DFT results

formula & symmetry & method & remark & result & expt. \\
\hline
In2Ag3Bi2 & C2/m & DFT-PBE & - & density 9.375 g/cm³ & - \\
TcO2 & P42/mnm & DFT (r2SCAN) & doubtful: it includes the strain energy of another functional's geometry & energy relative to the P21/c structure 60.65 meV/atom & - \\
In & R-3m & DFT-PBEsol & - & density 7.438 g/cm³; mean distance to the nearest neighbour 3.260 Å; lattice constant a 3.362 Å; lattice constant c 7.856 Å & In (A6, I4/mmm): density = 7.31 g/cm³ (298 K) \\
orthorhombic Cd$_{2}$MgO$_{3}$ & Imm2 & DFT-PBE & - & density 5.391 g/cm³; mean distance to the nearest neighbour 2.071 Å; lattice constant a 3.475 Å; lattice constant b 10.55 Å; lattice constant c 4.995 Å; mean distance from the Cd site to its 4 nearest neighbours 2.229 Å & - \\